Within PBEsol, ZnBaGe (P-6m2, no. 187) is found to have a B$_0$ of 46 GPa.
LiCsTeBr$_4$Cl$_2$ (C2, no. 5) was studied in PBEsol, where its B$_0$ equals 12 GPa.
Sc$_2$Y$_2$CAs$_2$ (I4/mmm, no. 139) was studied in PBEsol, where its B$_0$ equals 98 GPa.
Within PBEsol, Rb2BaPtO4 (I-4m2) is found to have a B$_0$ of 58 GPa.